Computed values

compound  space group  system  functional  theoretical Eg [eV]  measured
orthorhombic SrN6  Fddd  -  r2SCAN+rVV10  4.09  -
tetragonal InGaTe2  P4/mmm  under 3 GPa  HSE06  0.00  -
rhombohedral MgCd4Te5  R3m  +0.75% [1-100] uniaxial strain  PBEsol  0.84  -
monoclinic ScAlCl6  C2  at the lattice parameters of YAlCl6  DD-r2SCANH+SOC  6.99  -
trigonal Pt3Pd2  P-3m1  at the lattice parameters of Pt3Au2  LAK  0.00  -
orthorhombic NbPtAl2  Cmmm  -  HSE06  0.00  -
vulcanite cupric telluride  -  -  HSE12s+SOC  0.00  -
rhombohedral Al4P2AsSb  R3m  under 8 GPa  WC  0.00  -
geikielite (magnesium titanium trioxide)  -  -  DD-r2SCANH  5.96  band gap 3.7 eV (geikielite)
Li5NBr2  Immm  +2.25% shear strain between [010] and [100]  B1WC  3.29  -
rhombohedral Hf2BSe  R3m  at the lattice parameters of Hf2CSe  TM  0.00  -
tetragonal ZnAl2SnP4  I-42m  at the lattice parameters of ZnAl2SnAs4  r2SCAN  1.55  -
trigonal Ti3VC2Ga2  P3m1  -  r2SCAN  0.00  -
tetragonal SrAu2GaSn  I-4m2  -  PBEsol  0.00  -
tetragonal Rh6CuNiAl4  I4/mmm  biaxial ε∥ = -2.25%, (100) plane  PBEsol+DMFT  0.00  -
rhombohedral Ir4Ni  R-3m  -  WC  0.00  -